{"compound": "triclinic KAu3As2", "space_group": "P1, triclinic", "system": "nonmagnetic calculation", "method": "r2SCAN", "density [g/cm³]": 7.20, "cohesive energy [eV/atom]": 3.07}
{"compound": "tetragonal BaNi2S2", "space_group": "I4/mmm, tetragonal", "method": "r2SCAN", "density [g/cm³]": 5.87, "energy above competing phases [meV/atom]": 150, "cohesive energy [eV/atom]": 4.49, "states at Fermi level [per eV per atom]": 0.32}